{"formula": "C₄H₃KO₄", "sg": "Pbcm", "xc": "r²SCAN+rVV10 shifted to the HSE06 gap", "RI (long-wavelength limit)": 1.63, "electronic dielectric constant": 2.67, "optical constant n at 589 nm": 1.66, "static electronic birefringence": 0.339, "Δn(589 nm)": 0.379, "Abbe's number": 31}
{"formula": "ZnGeF6", "sg": "R-3", "xc": "r²SCAN shifted to the HSE06 gap", "RI (long-wavelength limit)": 1.46, "electronic dielectric constant": 2.13, "optical constant n at 589 nm": 1.47, "static electronic birefringence": 0.001, "Δn(589 nm)": 0.001, "Abbe's number": 97}